Computed values

* beta-cristobalite SiO2 (space group Fd-3m): r2SCAN energy relative to the P41212 structure 13.69 meV/atom
* GeSe2 (space group P-3m1): PET-MAD-S 1.6 (machine-learned potential) (remark: doubtful: it includes the strain energy of another functional's geometry) energy relative to the P41212 structure 99.66 meV/atom